First-principles data

Compound  Space group  Case  Functional  Remark  Surface formation energy [J/m^2]
Zr3SnN  Cmcm  (100) facet, d_slab = 5.1 Å  HSE06 hybrid DFT  doubtful: it includes the strain energy of another functional's geometry  2.0
Pt3Pd  P63/mmc  (0001) facet, d_slab = 7.0 Å  DFT-LDA  doubtful: it includes the strain energy of another functional's geometry  1.8
rutile hafnium dioxide  -  (001) facet, d_slab = 4.8 Å  GGA-PBEsol  -  2.4
ScCoNiGe2  I-4m2  (100) surface, 7.6 Å film  r2SCAN meta-GGA  doubtful: it includes the strain energy of another functional's geometry  1.8
Cd4HgSe2Te3  R3m  (010) facet, d_slab = 6.7 Å  PBEsol+D3(BJ)  doubtful: it includes the strain energy of another functional's geometry  0.5
Ca2Pd6Sn  P-3m1  (0001) facet, d_slab = 17.9 Å  r2SCAN meta-GGA  -  1.0
BaAg2Zn2  I4/mmm  (100) facet, d_slab = 7.1 Å  r2SCAN meta-GGA  -  0.7
MnPt2Al4  R-3m  (0001) facet, d_slab = 13.5 Å  GGA-PBEsol  -  1.6
Cu2FeAlO4  P-3m1  (10-10) facet, d_slab = 9.8 Å  r²SCAN+rVV10  doubtful: it includes the strain energy of another functional's geometry  1.1
La6SbTe3S2  C2/m  (010) facet, d_slab = 6.5 Å  GGA-PBEsol  -  0.9
CaNiAl  Pbcm  (010) facet, d_slab = 3.7 Å  SevenNet-l3i5 (machine-learned potential)  -  1.2
Ti2NbRu6Al3  P-3m1  (10-10) facet, d_slab = 7.4 Å  r2SCAN meta-GGA  -  2.9
Sc3Rh2In3  P-62m  (10-10) facet, d_slab = 19.2 Å  r2SCAN meta-GGA  -  1.5
Mn3Pt  Pm-3m  (311) facet, d_slab = 6.5 Å  HSEsol  doubtful: it includes the strain energy of another functional's geometry  0.3
TaNb2Mo3  Amm2  (110) facet, d_slab = 7.8 Å  PET-MAD-S 1.6 (machine-learned potential)  -  2.9
Ta4NbC5  I4/m  (001) surface, 8.9 Å film  r²SCAN+SOC  doubtful: it includes the strain energy of another functional's geometry  1.6
TiPdIn  P63/mmc  (10-10) facet, d_slab = 16.0 Å  GGA-PBEsol  -  1.8
Mn2FeSn  F-43m  (110) surface, 8.4 Å film  r²SCAN+rVV10  -  1.1
Y4InSnC2  P-6m2  (11-20) facet, d_slab = 3.6 Å  vdW-DF2  doubtful: it includes the strain energy of another functional's geometry  0.9
MgSiPAs  Cc  (010) surface, 12.4 Å film  GGA-PBEsol  -  0.8
PdSn  P63/mmc  (10-10) facet, d_slab = 10.6 Å  r²SCAN+rVV10  -  1.2
HfSnO4  P2/c  (001) facet, d_slab = 10.5 Å  r2SCAN meta-GGA  -  1.7
Ag3Al  C2/m  (100) surface, 4.0 Å film  GGA-PBEsol  doubtful: the cells may differ in a second way, such as a distortion that only some of them made, so their differences needn't come from the stated change  1.1
Hf2Ni2Zn3  C2/m  (100) facet, d_slab = 12.3 Å  HSE06 hybrid DFT  doubtful: it includes the strain energy of another functional's geometry  2.0
layered perovskite potassium tetrafluoronickelate  -  (001) facet, d_slab = 13.0 Å  r²SCAN+rVV10  not the ground state  0.3
Pd4Au2Cu5  C2/m  (100) surface, 6.4 Å film  r2SCAN meta-GGA  -  1.7
GaSb (gallium(III) antimonide)  R-3m  (11-20) facet, d_slab = 8.7 Å  DFT-LDA  doubtful: it includes the strain energy of another functional's geometry  0.7
Ca4YIn5  P4/mmm  (110) facet, d_slab = 10.7 Å  DFT-LDA  doubtful: it includes the strain energy of another functional's geometry  0.9
MgHfZn  P4/nmm  (100) surface, 8.0 Å film  rev-vdW-DF2  doubtful: it includes the strain energy of another functional's geometry  1.4
Hf3ZrC4  P4/mmm  (110) facet, d_slab = 6.9 Å  SevenNet-l3i5 (machine-learned potential)  -  2.0
Mg2AgInSe4  Cm  (010) facet, d_slab = 8.5 Å  BLYP  doubtful: it includes the strain energy of another functional's geometry  0.3
Sr2ScBiO6  R-3  (11-20) facet, d_slab = 8.7 Å  GGA-PBEsol  -  1.1